We ran LAK on r2SCAN geometries on wurtzite CdS (P63mc) with Al on 1.39% of the Cd sites (2.8×10²⁰ cm⁻³) (periodic array of neutral dopants, at the undoped r2SCAN+rVV10 lattice, no spin-orbit coupling) (remark: the same calculation in HSE06 missed its lab check) and found that its calculated doping-induced band gap change between the host-like band edges is -0.004 eV.
We ran HSE06 on r2SCAN+rVV10 geometries on polar orthorhombic (Pca21) HfO2 with Mg on 6.25% of the cation sites and Mo on 6.25% of the cation sites (stress-free, one quasi-random Hf28Mg2Mo2O64 cell, lowest unconstrained path found for polarization reversal in 32 formula units) (remark: the saddle is unconfirmed) and found that its calculated E_gap (at the transition state) is 3.47 eV.